MACE-MPA-0 (machine-learned potential) gives Pb2ZrTiO6 (R3m, rhombohedral) a total-energy difference E − E_I4mm of -0.14 meV/atom. PET-OMat-S (machine-learned potential) predicts that SnP (P6_3/mmc, hexagonal) (wurtzite-type initial configuration) has a total-energy difference E − E_I4mm of 59.53 meV/atom.